Computed values

[HSE06-D3(BJ)//r2SCAN+rVV10 with a ωB97M-V cluster correction] α-cristobalite SiO2(101) at a single-silanol coverage of 4.9 groups/nm², etch step (*O)SnF3 + HF(g) + H2O(g) → *OH + H2O(g) + SnF4(g) (HF breaking the last Sn-O back bond, with H2O as the proton's relay; once the site has reacted with 2 HF; Sn in place of the reacting Si atom; the site also has a dative bond to *OH), supercell cross-section 1.63 nm² (remark: not checked against measurements; a better way to the gas may need less; other bonds change too): E(both gaseous products desorbed) − E(both adsorbed) = 2.18 eV